Simulation summary

crystal	symmetry	method	remark	mixing energy relative to As3Se2 and As3S2 in the R-3m structure [meV atom⁻¹]
triclinic As9Se4S2	P-1	MACE-MPA-0 (machine-learned potential)	doubtful: it includes the strain energy of another functional's geometry	-5.214
As9Se2S4	P-1	MACE-MPA-0 (machine-learned potential)	doubtful: it includes the strain energy of another functional's geometry	-3.862